Mo5SiSb2 in I4/mcm, tetragonal by r2SCAN → V/N 16 Å^3/atom
PdHgCd2 in Fm-3m, cubic by r2SCAN → V/N 19 Å^3/atom